Simulation summary

1. H transfer from adsorbed SiH2Br2 to the Si/Ti-terminated C54-TiSi2(131) surface (unit cell with a < b < c) to give SiHBr2* and H*: r²SCAN+rVV10//rev-vdW-DF2 (remark: the same calculation in rev-vdW-DF2 missed its lab check; the barrier may be too low, as DFT didn't follow the whole path; it probably has a faster way to split) energy of the transition state relative to the gas-phase reactant -1.57 eV